DFT results

the loss of one H atom from adsorbed N(CH₃)₃ to the Ru(0001) surface, leaving CH₃N(CH₂)CH₃* and H* was studied in r2SCAN+rVV10//rev-vdW-DF2 (remark: not checked against measurements), where its reaction energy E_rxn, non-interacting separate adsorbates equals -0.47 eV.